Calculations on a neutral Te vacancy (site 2 of 2) in a sheet of In8Te2Se3S3 (32-atom cell) with vdW-DF2 (remark: doubtful) yield an electron affinity χ of 4.99 eV.
With SCAN+rVV10, we obtain for the ordered LiBa0.5Ca0.5P (11-20) surface in P-3m1 (6.6 Å film) an electron affinity χ of 2.38 eV.